Within r²SCAN, Hf3S5Te [P31m] is found to have a hole effective mass m_h* harmonically averaged over directions of 0.393 m_e.
Within r²SCAN, BeBr₃Cs [Cmc2₁] is found to have a hole effective mass m_h* harmonically averaged over directions of 1.724 m_e.
Within SG4, Bi₂Co₂ScTa [Pmn2₁] (remark: doubtful) is found to have a hole effective mass m_h* harmonically averaged over directions of 0.694 m_e.
Within MS1, Mg₃S₂Se [Pm] is found to have a hole effective mass m_h* harmonically averaged over directions of 0.874 m_e and an E_mix (ref. MgSe and MgS, both R3m) of 8.490 meV/atom.
IrO₁₂Sc₆ [R3̄] was studied in HISS, where its hole effective mass m_h* harmonically averaged over directions equals 2.209 m_e and its largest local magnetic moment (spin contribution) equals 1.565 μB.
Within HSE06, CaPb₂SrTe₄ [P2/m] is found to have a hole effective mass m_h* harmonically averaged over directions of 0.324 m_e.
GdNb₂O₈Y [I4̄m2] was studied in r²SCAN, where its hole effective mass m_h* harmonically averaged over directions equals 1.593 m_e, its largest local magnetic moment (spin contribution) equals 6.753 μB and its E_mix (ref. GdNbO₄ and YNbO₄, both I41/amd) equals 0.952 meV/atom.
CuFrO [Cmcm] was studied in LDA, where its hole effective mass m_h* harmonically averaged over directions equals 2.229 m_e.
Within r²SCAN, LiNaS₂ [I4̄m2] (remark: doubtful) is found to have a hole effective mass m_h* harmonically averaged over directions of 0.969 m_e.
Within r2SCAN+D3(BJ)-ATM, Re2STe3 [P-1] is found to have a hole effective mass m_h* harmonically averaged over directions of 0.559 m_e.
Hf₂S₈SnZr [Pm] was studied in vdW-DF-C09, where its hole effective mass m_h* harmonically averaged over directions equals 0.819 m_e.
Within r²SCAN, LaNa₂S₄Sb [P2/m] is found to have a hole effective mass m_h* harmonically averaged over directions of 0.530 m_e, a G_VRH of 26.47 GPa, an E_Hill of 66.10 GPa, a Hill-averaged Poisson ratio of 0.249, a speed of sound (longitudinal, polycrystalline) of 4.606 km s⁻¹ and an isotropic aggregate V_S of 2.665 km s⁻¹.